| Compound | Symmetry | Case | Theory | Remark | Result |
|---|---|---|---|---|---|
| AgCs2NiO4 | Amm2 | temperature: 300 | DFT-HSE06 | without scattering by spins | κL along the highest-κL direction (BTE, HSE06, 300 K) 6.88 W m-1 K-1; average lattice thermal conductivity without isotope scattering at 300 K from the Boltzmann transport equation using HSE06 2.86 W m-1 K-1; lattice contribution to the a-axis thermal conductivity at 300 K (HSE06 + BTE) 0.89 W m-1 K-1; lattice thermal conductivity along the b axis at 300 K from the Boltzmann transport equation with HSE06 0.63 W m-1 K-1; component of the lattice thermal conductivity tensor along c at 300 K (DFT-HSE06, BTE) 6.88 W m-1 K-1 |
| AlLiO8Sn3 | P63mc | temperature: 300 | DFT-HSE06 | - | κL along the highest-κL direction (BTE, HSE06, 300 K) 14.07 W m-1 K-1; average lattice thermal conductivity without isotope scattering at 300 K from the Boltzmann transport equation using HSE06 13.51 W m-1 K-1; HSE06-BTE ratio of four-phonon to total scattering for heat-conducting modes at T = 300 K 2.6 %; phonon mean-free-path at a normalised accumulated thermal conductivity of 0.5 at 300 K (Peierls–Boltzmann equation, HSE06) 91.3 nm; lattice contribution to the a-axis thermal conductivity at 300 K (HSE06 + BTE) 14.07 W m-1 K-1; lattice thermal conductivity along the b axis at 300 K from the Boltzmann transport equation with HSE06 14.07 W m-1 K-1 |
| Ge2O6Ti | Cmmm | temperature: 300, grain: 20 | DFT-HSE06 | - | κL along the highest-κL direction (BTE, HSE06, 300 K) 30.92 W m-1 K-1; average lattice thermal conductivity without isotope scattering at 300 K from the Boltzmann transport equation using HSE06 21.25 W m-1 K-1; HSE06-BTE ratio of four-phonon to total scattering for heat-conducting modes at T = 300 K 5.1 %; phonon mean-free-path at a normalised accumulated thermal conductivity of 0.5 at 300 K (Peierls–Boltzmann equation, HSE06) 40.0 nm; lattice contribution to the a-axis thermal conductivity at 300 K (HSE06 + BTE) 16.55 W m-1 K-1; lattice thermal conductivity along the b axis at 300 K from the Boltzmann transport equation with HSE06 14.89 W m-1 K-1 |
| hafnium zirconate | I-4m2 | temperature: 300, grain: 20 | DFT-HSE06 | - | κL along the highest-κL direction (BTE, HSE06, 300 K) 19.83 W m-1 K-1; average lattice thermal conductivity without isotope scattering at 300 K from the Boltzmann transport equation using HSE06 16.08 W m-1 K-1; HSE06-BTE ratio of four-phonon to total scattering for heat-conducting modes at T = 300 K 9.0 %; phonon mean-free-path at a normalised accumulated thermal conductivity of 0.5 at 300 K (Peierls–Boltzmann equation, HSE06) 44.1 nm; lattice contribution to the a-axis thermal conductivity at 300 K (HSE06 + BTE) 19.83 W m-1 K-1; lattice thermal conductivity along the b axis at 300 K from the Boltzmann transport equation with HSE06 19.83 W m-1 K-1 |